Simulation summary

## Ti3Fe5RuSi3 [Imm2, No. 44]
SevenNet-l3i5 (machine-learned potential) results
transverse speed of sound in a polycrystal: 2.940 km/s
elastic Debye temperature: 432.5 K

## BeCdSe2 [Pmc21, No. 26]
GGA-PBEsol results
transverse speed of sound in a polycrystal: 2.253 km/s
elastic Debye temperature: 268.4 K

## BeZnTeS [Cm]
GGA-PBEsol results
transverse speed of sound in a polycrystal: 2.746 km/s
elastic Debye temperature: 332.2 K

## ZrTaPtGe2 [Cm, No. 8]
GGA-PBEsol results
transverse speed of sound in a polycrystal: 2.064 km/s
elastic Debye temperature: 270.1 K

## ZnCd5Se3Te2S [Pm, No. 6]
PET-MAD-S 1.6 (machine-learned potential) results
transverse speed of sound in a polycrystal: 1.722 km/s
elastic Debye temperature: 187.0 K

## Sr4Cu4Sc3AlN4 [I4mm, No. 107]
SevenNet-0 (machine-learned potential) results
transverse speed of sound in a polycrystal: 1.817 km/s
elastic Debye temperature: 226.6 K

## Cr4Ru8BeSn3 [Pm-3m, No. 221]
LDA results
remark: not the ground state
transverse speed of sound in a polycrystal: 3.074 km/s
elastic Debye temperature: 430.8 K

## Hf3Zr5C2N2 [C2, No. 5]
MACE-MPA-0 (machine-learned potential) results
transverse speed of sound in a polycrystal: 2.983 km/s
elastic Debye temperature: 389.2 K

## Li4BaBiSb [P2/m]
PET-OMAD-S+D3(BJ) (machine-learned potential) results
transverse speed of sound in a polycrystal: 2.139 km/s
elastic Debye temperature: 247.4 K

## Pb2TaRuO6 [R-3, No. 148]
GGA-PBEsol results
transverse speed of sound in a polycrystal: 2.154 km/s
elastic Debye temperature: 311.4 K

## CoNi3Cu2 [P-3m1, No. 164]
r²SCAN results
transverse speed of sound in a polycrystal: 2.947 km/s
elastic Debye temperature: 443.2 K

## La2Y3GaSe4 [Cm, No. 8]
PET-OMAD-S (machine-learned potential) results
transverse speed of sound in a polycrystal: 2.187 km/s
elastic Debye temperature: 248.1 K

## Ag2Al6As3PTe4 [Fmm2]
PET-OMat-S (machine-learned potential) results
transverse speed of sound in a polycrystal: 2.177 km/s
elastic Debye temperature: 242.6 K

## TaTi3Cu6Ga2 [Cm]
PET-OMat-S (machine-learned potential) results
transverse speed of sound in a polycrystal: 2.262 km/s
elastic Debye temperature: 312.0 K

## ZrTiCo2Ni12 [I4/mmm, No. 139]
LDA results
transverse speed of sound in a polycrystal: 3.202 km/s
elastic Debye temperature: 482.5 K

## Li4Tl2ICl5 [I-42m, No. 121]
HISS results
transverse speed of sound in a polycrystal: 1.412 km/s
elastic Debye temperature: 161.0 K

## TiVWFe5Co4 [P1, No. 1]
PET-OMat-S (machine-learned potential) results
transverse speed of sound in a polycrystal: 2.567 km/s
elastic Debye temperature: 372.5 K

## Sc2Fe4SiGeC2 [Amm2]
r²SCAN results
transverse speed of sound in a polycrystal: 3.762 km/s
elastic Debye temperature: 543.5 K

## NaAg2Tl3S6 [C2/m, No. 12]
PET-MAD-S 1.6 (machine-learned potential) results
transverse speed of sound in a polycrystal: 1.433 km/s
elastic Debye temperature: 173.9 K

## Nb2VB6 [R-3m, No. 166]
SevenNet-l3i5 (machine-learned potential) results
transverse speed of sound in a polycrystal: 4.930 km/s
elastic Debye temperature: 787.6 K

## Ga4AsP2Bi [P-42m, No. 111]
GFN1-xTB (tight binding) results
transverse speed of sound in a polycrystal: 2.201 km/s
elastic Debye temperature: 246.5 K

## NbMoN2 [P-31m, No. 162]
PET-MAD-S 1.6 (machine-learned potential) results
transverse speed of sound in a polycrystal: 4.596 km/s
elastic Debye temperature: 695.0 K

## Cu6Se3SCl4 [R3, No. 146]
MACE-MPA-0 (machine-learned potential) results
transverse speed of sound in a polycrystal: 1.262 km/s
elastic Debye temperature: 150.3 K

## Li2RaGeTe3Se [Cm, No. 8]
PET-MAD-S 1.6 (machine-learned potential) results
transverse speed of sound in a polycrystal: 1.562 km/s
elastic Debye temperature: 162.9 K

## Sr4Ni4Sn2Si3Ge3 [Cm, No. 8]
SevenNet-0 (machine-learned potential) results
transverse speed of sound in a polycrystal: 1.871 km/s
elastic Debye temperature: 228.7 K

## Cd2PbGeP4 [I-4, No. 82]
PET-MAD-S 1.6+D3(BJ) (machine-learned potential) results
transverse speed of sound in a polycrystal: 2.308 km/s
elastic Debye temperature: 265.5 K

## Ta2Co12AlGa [I4/mmm, No. 139]
SevenNet-0 (machine-learned potential) results
transverse speed of sound in a polycrystal: 2.493 km/s
elastic Debye temperature: 367.7 K

## Mg3CdHgSeTe4 [P1, No. 1]
PET-OMat-S+D3(BJ) (machine-learned potential) results
transverse speed of sound in a polycrystal: 1.567 km/s
elastic Debye temperature: 165.2 K

## Hf3ZrW4Ag4 [I4mm, No. 107]
PET-OMat-S (machine-learned potential) results
transverse speed of sound in a polycrystal: 2.092 km/s
elastic Debye temperature: 265.4 K

## Os2SiGe [P21, No. 4]
SevenNet-0 (machine-learned potential) results
transverse speed of sound in a polycrystal: 1.681 km/s
elastic Debye temperature: 234.0 K

## Co2Ru4Ni6Cu3 [C2/m, No. 12]
PET-OMat-S (machine-learned potential) results
transverse speed of sound in a polycrystal: 3.085 km/s
elastic Debye temperature: 450.0 K

## Mg3Cd3SSe5 [Cm, No. 8]
SevenNet-0 (machine-learned potential) results
transverse speed of sound in a polycrystal: 1.947 km/s
elastic Debye temperature: 215.0 K